Simulation summary

1. platinum pernitride [Pa-3], -1.6% biaxial strain in the (001) plane: r²SCAN energy relative to the unstrained cell 13.27 meV/atom, mean in-plane stress, positive in tension -14.81 GPa
2. Zr<sub>2</sub>AgNi<sub>3</sub>In<sub>2</sub> [P-4m2], -1.5% uniaxial strain along [001]: PET-OMat-S (machine-learned potential) energy relative to the unstrained cell 0.600 meV/atom, uniaxial stress, positive in tension -0.806 GPa